Calculated properties

GeBi₄STe₆ [P3̄m1], Sb substitutional on Bi (next to 6 Te), substituted fraction x = 1/12 / PET-OMAD-S (machine-learned potential) (remark: doubtful: it includes the strain energy of another functional's geometry) / substitution energy 0.2 eV
Be3N2 [P63/mmc], (10-10) surface, 7.4 Å film / PET-OMat-S (machine-learned potential) / surface energy 1.7 J/m²